First-principles data

| Compound | Space group | System | Method | Remark | Surface energy [J/m2] |
|---|---|---|---|---|---|
| PtRhMnMg(110) surface | F-43m, no. 216 | 6.5 Å thick | HSE06 | doubtful: it includes the strain energy of another functional's geometry | 1.7 |
| Nb2Ti(100) surface | I4/mmm, no. 139 | 11.4 Å thick | MACE-MPA-0 (machine-learned potential) | - | 1.9 |
| AlB2-type MgB2(10-11) surface | P6/mmm, no. 191 | 6.3 Å thick | HSEsol | doubtful: it includes the strain energy of another functional's geometry | 2.2 |
| CoLaGe3(100) surface | I4mm, no. 107 | 8.6 Å thick | HSE06 | doubtful: it includes the strain energy of another functional's geometry | 1.1 |
| Zr4Sb2AsP(11-20) surface | P-3m1, no. 164 | 3.8 Å thick | SOGGA | doubtful: it includes the strain energy of another functional's geometry | 1.4 |
| Ga3Co6Fe(010) surface | P21/m, no. 11 | 4.0 Å thick | r²SCAN | - | 1.8 |
| CoCuBaF6(100) surface | C2, no. 5 | 5.6 Å thick | PET-OMat-S (machine-learned potential) | - | 0.3 |
| Fe5Ga | C2/m | (100) surface, 3.4 Å film | MACE-MPA-0 (machine-learned potential) | - | 2.4 |
| CsLiMgS2 | I-4m2 | (100) surface, 8.3 Å film | HSE06 | - | 0.4 |
| CoCrV4(110) surface | P4/mmm, no. 123 | 8.2 Å thick | LDA | doubtful: it includes the strain energy of another functional's geometry | 3.1 |
| Au3Sc(001) surface | Pmmn, no. 59 | 14.9 Å thick | HSE06 | doubtful: it includes the strain energy of another functional's geometry | 1.1 |
| Pt6Co5W(010) surface | Cmmm, no. 65 | 17.0 Å thick | PET-OMat-S (machine-learned potential) | - | 2.1 |
| SnZn5Sc6(010) surface | Cmmm, no. 65 | 21.3 Å thick | LDA | doubtful: it includes the strain energy of another functional's geometry | 1.6 |
| SnCu2Au2Sb(100) surface | I4mm, no. 107 | 4.2 Å thick | PET-MAD-S 1.6 (machine-learned potential) | - | 0.7 |
| GaIn3PSb3(11-20) surface | R3m, no. 160 | 8.8 Å thick | HISS | doubtful: it includes the strain energy of another functional's geometry | 0.5 |
| Mo2WTa3(100) surface | Cmmm, no. 65 | 6.9 Å thick | PET-OMAD-S (machine-learned potential) | - | 2.9 |
| Al4CuAg2(010) surface | Imm2, no. 44 | 5.8 Å thick | GGA-PBEsol | doubtful: the cell's symmetry or starting geometry may have kept it from a lower structure | 1.2 |
| MoZnN2(11-20) surface | P63mc, no. 186 | 5.8 Å thick | PET-OMat-S (machine-learned potential) | - | 2.1 |
| Sn3PdBa(100) surface | I4mm, no. 107 | 9.8 Å thick | PET-OMat-S (machine-learned potential) | - | 0.5 |
| NiTi2As(010) surface | P21/m, no. 11 | 7.1 Å thick | GGA-PBEsol | - | 2.1 |
| InNb4Te4Se4(001) surface | F-43m, no. 216 | 16.5 Å thick | PET-MAD-S 1.6 (machine-learned potential) | - | 0.2 |
| ScSeS(001) surface | C2/m, no. 12 | 5.0 Å thick | PET-MAD-S 1.6 (machine-learned potential) | - | 0.3 |
| CuPd2Fe(110) surface | P4/mmm, no. 123 | 5.8 Å thick | r²SCAN | - | 1.8 |
| La3GaO | P4/mmm | (110) surface, 10.7 Å film | rMS-RPBEl | doubtful: it includes the strain energy of another functional's geometry | 0.6 |
| ZnSr(001) surface | Pnma, no. 62 | 9.3 Å thick | HSE06 | doubtful: it includes the strain energy of another functional's geometry | 0.5 |
| ZnBaSi(11-20) surface | P63/mmc, no. 194 | 8.6 Å thick | HSE06 | doubtful: it includes the strain energy of another functional's geometry | 0.7 |
| Y2ZrIr3 | P63/mmc | (10-10) surface, 14.6 Å film | PET-OMat-S (machine-learned potential) | - | 1.6 |
| Ni3P | Cmcm | (001) surface, 13.1 Å film | LDA | doubtful: it includes the strain energy of another functional's geometry | 2.4 |
| LaZrNbN3 | P21/m | (100) surface, 11.2 Å film | GGA-PBEsol | - | 2.3 |
| CeYbSe3(100) surface | Cmcm, no. 63 | 4.0 Å thick | PET-OMat-S (machine-learned potential) | - | 0.4 |
| Eu2CN2Cl2 | C2/m | (100) surface, 9.4 Å film | PET-OMat-S (machine-learned potential) | - | 0.6 |
| Cr2LaP2(101) surface | I4/mmm, no. 139 | 10.7 Å thick | HSE03 | doubtful: it includes the strain energy of another functional's geometry | 1.0 |